First-principles data

Crystal  Symmetry  System  Theory  γ_surf [J/m2]
rhombohedral Sc-Au-Zn compound Sc₂AuZn₁₆  #160  (0001) slab  r2SCAN  1.1